| crystal | symmetry | case | theory | remark | result |
|---|---|---|---|---|---|
| Ti4GaN2 | Cmcm | - | DFT (r2SCAN) | - | nearest neighbours (Ti–N) 2.07 Å; nearest neighbours (Ti–Ga) 2.55 Å |
| Au2O3 | Fdd2 | - | DFT (r2SCAN) | - | largest shear thickness coupling k2 2.3 %; largest clamped film e31f 0.34 C/m²; largest harvesting figure 2.1 GPa |
| BaCaAl4O8 | P-31m | holes | HSE06 + spin-orbit coupling | - | Seebeck coefficient at 300 K (doping 1e+18 per cm³) 702 μV/K; Seebeck coefficient at 300 K (doping 1e+19 per cm³) 505 μV/K; Seebeck coefficient at 300 K (doping 1e+20 per cm³) 314 μV/K; Seebeck coefficient at 300 K (doping 1e+21 per cm³) 154 μV/K |
| Cs4Cu3F10 | C2 | - | DFT (r2SCAN) | - | net moment 0.18 μB/atom |
| LiSbF6 | R-3 | - | DFT (r2SCAN) | - | nearest neighbours (Sb–F) 1.89 Å; nearest neighbours (Li–F) 2.01 Å |
| CsRb2LaCl6 | R3 | - | r2SCAN+rVV10 | has imaginary modes | most imaginary phonon frequency -14 cm-1; highest phonon frequency 252 cm-1; highest longitudinal phonon frequency at gamma 252 cm-1 |
| BaFeSi4O10 | P21212 | - | r2SCAN+U | - | net moment 0.25 μB/atom |
| R-Nb2O5 | C2/m | - | DFT (r2SCAN) | - | mean on site force constant (Nb) 536 N/m; mean on site force constant (O) 234 N/m |
| spinel Y2CdSe4 | Fd-3m | - | r2SCAN+rVV10 | - | isochoric specific heat at 298 K 0.277 J/(g K) |
| K4PbO4 | P-1 | - | DFT (r2SCAN) | - | highest polar longitudinal frequency 582 cm-1 |
| tetragonal K2SnCl6 | P4/mnc | holes | r2SCAN + spin-orbit coupling | - | Seebeck coefficient at 900 K (doping 1e+18 per cm³) 835 μV/K; Seebeck coefficient at 900 K (doping 1e+19 per cm³) 636 μV/K; Seebeck coefficient at 900 K (doping 1e+20 per cm³) 438 μV/K; Seebeck coefficient at 900 K (doping 1e+21 per cm³) 243 μV/K |
| fcc Ir | Fm-3m | - | DFT (r2SCAN) | - | mean on site force constant (Ir) 248 N/m |